Computed values

We ran RPBE//rev-vdW-DF2 on CH$_{3}$CCH adsorbed on the Mo(110) surface (remark: the same calculation in rev-vdW-DF2 missed its lab check on binding energies) and found that its ΔG$_{ads}$ (harmonic approximation, 200 °C, 10 Pa) is -1.78 eV, its ΔG$_{ads}$ (harmonic approximation, 300 °C, 10 Pa) is -1.51 eV and its ΔG$_{ads}$ (harmonic approximation, 400 °C, 10 Pa) is -1.25 eV.